formula  system  theory  remark  result
polar o-Hf$_{0.5}$Zr$_{0.5}$O$_2$ co-doped on the cation sublattice with La (6.25%) and Ta (6.25%)  fully relaxed at zero stress, one Hf$_{14}$Zr$_{14}$La$_2$Ta$_2$O$_{64}$ special quasirandom structure, uniform switching path that exchanges the polar and spacer layers  HSE06 on r2SCAN+rVV10 geometries  another path to the same state is lower  calculated band gap E$_g$ (at the transition state) 5.70 eV
180° ferroelectric domain wall parallel to (010) in the polar orthorhombic (Pca2_1) phase of HfO$_2$  with the tetragonal pattern reversed and the polar layers shifted by half a cell, strained across the polar axis by 0% along a and +1.5% along b  r2SCAN+rVV10  not checked against measurements  calculated band gap E$_g$ (of a single domain, on the supercell's k-mesh) 4.96 eV; calculated band gap E$_g$ (with the walls, on the supercell's k-mesh) 4.30 eV; VBM position relative to the single-domain VBM 0.45 eV; conduction band edge energy referenced to the single-domain conduction band edge -0.21 eV
indium-doped zinc blende AlN, 41.7 at.% on the cation sublattice  unstressed, disorder represented by a single Al$_{28}$In$_{20}$N$_{48}$ quasirandom cell  HSE06 on r2SCAN+rVV10 geometries  this method missed its lab check  calculated band gap E$_g$ (counting any defect levels) 2.65 eV
P21/c monoclinic ZrO$_2$ with 6.25% La and 6.25% Al cation-site substitution and 3.12% compensating O-site vacancies  unstressed, disorder represented by a single Zr$_{28}$La$_2$Al$_2$O$_{62}$ quasirandom cell  HSE  not checked against measurements  calculated band gap E$_g$ (counting any defect levels) 5.18 eV
an antiparallel bilayer of WS2 in AbA BaB stacking  sites lettered from the bottom, anions in capitals  HSE06 on r2SCAN+rVV10 geometries  not checked against measurements  calculated band gap E$_g$ 1.95 eV
3-layer stack of α-In2Se3 (fourfold side down) in AbBcA BaAcB AbBcA stacking  site order: bottom to top, uppercase = anion  optB86b-vdW  not checked against measurements; rough, as the gap is nearly or fully closed; a negative gap means that bands overlap  calculated band gap E$_g$ -0.08 eV
layered hexagonal (held flat) Al0.67Sc0.33N with Ga on 8.33% of the cation sites  stress-free, one quasi-random Al28Sc16Ga4N48 cell  r2SCAN+rVV10  the same calculation in HSE06 missed its lab check  calculated band gap E$_g$ (counting any defect levels) 1.99 eV
rutile TiO2 with 2 Sc for Ti and 1 O vacancy in 8 formula units  lowest arrangement found, (110) film clamped to the lattice of RuO2, space group Imm2  DD-PBE0 on r2SCAN+rVV10 geometries  not checked against measurements; for one orientation of the dopants  calculated band gap E$_g$ 4.15 eV